When NaLiMoO$_{4}$ (I$\bar{4}$, no. 82) is calculated with PET-OMat-S (machine-learned potential), the compression modulus is 29 GPa.

We ran PET-OMat-S (machine-learned potential) on CuInSnSe$_{4}$ (Imma, no. 74) and found that its wavenumber of the lowest-lying optical phonon at the Brillouin zone centre (negative if imaginary) is 37.44 cm-1.

We ran SCAN on Bi$_{2}$O$_{3}$ (bismuth(III) oxide) (P$\bar{4}$2$_{1}$c, no. 114) (+1% biaxial strain in the (001) plane, other dimensions held) and found that its directional harmonic mean hole mass ⟨1/m$_{h}$*⟩⁻¹ is 2.065 m₀.

When HP-clinoenstatite magnesium metasilicate is calculated with DFT-HSE06, the calculated lowest direct bandgap is 6.713 eV and the median photon energy hν for optical transitions is 14.82 eV. In the lab, MgSiO3 (enstatite, Pbca) shows a band gap of 8.8 eV (300 K, normal-incidence specular reflectance).